Simulation summary

Task: estimate the PBE result for a neutral Si vacancy (VSi) in TaSiC2 (space group R3m, no. 160) (28-atom cell).
Answer: DOS near EF (about ±0.4 eV) 0.280 states/eV per atom

Task: estimate the MACE-MPA-0 (machine-learned potential) result for a neutral N self-interstitial (N_{i}) in AlGaN2 (space group C222, no. 21) (under -1.5% of biaxial strain in the (110) plane ({100} on the underlying cubic axes), 32-atom cell, from the pure elements).
Answer: formation enthalpy 4.06 eV